- (-111)-oriented monoclinic HfO2 after surface hydroxylation (2.3 × 10¹⁴ terminal and 2.3 × 10¹⁴ bridging OH groups/cm²), surface Hf atom (bonded to 6 O, and to O of the adsorbate; 1.9 Å below the adsorbate-free surface's top heavy atom; one of 2 alike) beside intact adsorbed MeSO3H, θ = 0.76 nm⁻²: PBEsol ΔSCF on r2SCAN+rVV10 geometries (remark: its lab check passed, but had no case like this; its calibration, in a metal, may not carry over; at best metastable, as a reacted form is lower; less sure for a transition metal in a compound) core-level Hf 4f7/2 binding energy (from the vacuum level of the adsorbate-free surface, calibrated to one measured line) 21.19 eV